One impact of a neutral 25 eV Kr atom on initially bare Si(100), with buckled dimers (p(2×2)), after adding 13.5 F per nm² (incident along the normal, aimed at a point 0.1 Å from the highest Si atom, on a line that passes 1.30 Å from F 0.8 Å above the top and 1.50 Å from F 0.6 Å above the top, slab at 0 K, at the moment of the greatest force on the projectile) was studied in r2SCAN molecular dynamics (remark: one trajectory, not a mean), where its force on the projectile equals 27.9 eV/Å, its distance from the projectile to the nearest Si atom equals 1.75 Å and its kinetic energy of the projectile equals 7.94 eV.
One impact of a neutral 5 eV H atom on bare MgO(100) slab (incident along the normal, on a line that passes 1.09 Å from O at the top and 1.11 Å from Mg at the top, slab at 0 K, at the moment of the greatest force on the projectile) was studied in r2SCAN molecular dynamics (remark: one trajectory, not a mean), where its force on the projectile equals 16.5 eV/Å, its distance from the projectile to the nearest O atom equals 0.78 Å and its depth of the projectile (below the host's highest atom, negative above it) equals -0.12 Å.